Calculations on Tl₃Ga₃Se₄Te₂ in #8 with r²SCAN+D3(BJ) yield a volume of 29.8 Å³ per atom.
With r²SCAN+SOC, we obtain for ErCuO₃ in #167 (remark: not the ground state; doubtful) a net moment of 0.59 μB per atom.
Calculations on Hf₄FeAl₂O in #164 with SevenNet-0 (machine-learned potential) (remark: without LO-TO splitting) yield a top optical phonon of 395 cm⁻¹.
With PBEsol, we obtain for bcc Al (under 10 GPa pressure) a density of states within about 0.2 eV of the Fermi level of 0.389 states/eV per atom and a mean Fermi velocity of 15.98 10⁵ m/s.
With optPBE-vdW, we obtain for BeHg4Te5 in I-4 (+1.6% biaxial strain in the (001) plane) a volume of 34.2 Å³ per atom.
Calculations on Nb3Ru4Sn in R-3m with PBEsol yield a lowest optical phonon at the zone centre (negative if imaginary) of 24.77 cm⁻¹.
With HSE06, we obtain for ZnSbP in #156 a density of states within about 0.2 eV of the Fermi level of 0.274 states/eV per atom and a mean Fermi velocity of 10.07 10⁵ m/s.
Calculations on Y₃B in #166 with PBEsol yield a computed band gap of 0.00 eV.